Simulation summary

| formula | symmetry | case | experiment | theory | remark | result |
|---|---|---|---|---|---|---|
| tetragonal NaZn2InTe4 | I-4 | - | - | HSEsol | - | computed band gap 1.5 eV |
| C38-type manganese aluminum germanide | - | - | - | r2SCAN | - | smallest unscreened plasma frequency for any polarisation direction 3.54 eV; intraband plasma frequency maximised over crystal directions 3.65 eV; ω_p (E ∥ a) 3.54 eV; plasma energy along the b direction 3.54 eV; ω_p (E ∥ c) 3.65 eV; square root of the Fermi-surface average of v_F² 4.85 10⁵ m/s |
| orthorhombic LuCuO3 | Pnma | (111) facet | - | r²SCAN+U+rVV10 | may be polar | surface energy σ 1.8 J m-2 |
| monoclinic Ca2Mn3O8 | C2/m | - | - | r²SCAN+U | - | Λ_50 (r2SCAN+U phonon BTE, 300 K) 65.3 nm; Γ_4ph/Γ_total of heat-carrying phonons at 300 K (r2SCAN+U, BTE) 3.0 % |
| PaVO5 | C2/c | - | - | HSE06 | - | largest principal value of the lattice thermal conductivity tensor at 300 K (HSE06, phonon BTE) 3.42 W m⁻¹ K⁻¹; ratio of polycrystalline to single-crystal lattice thermal conductivity for 50 nm grains at 300 K in HSE06 73.7 % |
| rhombohedral In3AlO6 | R-3 | - | - | TASK | - | computed band gap 3.4 eV |
| gallium(III) phosphide (GaP) | - | - | formation enthalpy = -24 kcal/mol (298 K) | r²SCAN+rVV10 | - | formation energy -0.5 eV per atom |
| tetragonal K2ZnSnTe4 | I-42m | - | - | r²SCAN+rVV10 | - | magnetic moment per atom 0.0 μB/atom |